At the PBEsol ΔSCF on r2SCAN+rVV10 geometries level, a C atom (in C4H13N2OZr; bonded to 3 H and N; C-N 1.45 Å) of the adsorbed product of the step O-Zr(NMe2)3* + H2O → O-Zr(NMe2)2(OH)* + HNMe2 (earlier: Zr(NMe2)4 binds at O-H and loses NMe2 as HNMe2) on α-cristobalite SiO$_2$ (101) with silanol number α$_{OH}$ = 4.9 nm⁻² (single silanols) (surface coverage 0.61 nm⁻²) (remark: not checked against measurements; the product may have lower forms) shows a C 1s XPS chemical shift referenced to carbon bonded to 3 H and N in gaseous tetrakis(dimethylamido)zirconium(IV) of 0.66 eV.